Computed values

crystal	symmetry	functional	remark	energy relative to the composition-weighted average of Sc2ZrCoCu2Al3 and Li2ZrCoCu2Al3 in their Amm2 forms [meV atom⁻¹]
LiScZrCoCu2Al3	Pm	SG4	doubtful: the cell and its end members may not have kept one structure	29.63